Compound; Space group; Theory; Magnetic moment per atom [μ_B/atom]
IrNb3; #223; DFT-LDA; 0.00
BeO6P2; #41; r2SCAN+rVV10; 0.00
K2AuSb; Cmcm; DFT (PBEsol); 0.00
K3Be4(P3O10)(PO4)2; C2; r2SCAN+rVV10; 0.00